[r2SCAN] an O vacancy with added 2 H near the interface of amorphous HfO2 on amorphous InGaZn4O7, 6.7 Å into the amorphous InGaZn4O7 from interface 1 (remark: one site in one model; shallow levels aren't counted; the passivant doesn't stay bonded at the defect; includes a wider rearrangement of the stack): stable defect charge from VBM to CBM of amorphous InGaZn4O7 = 4 e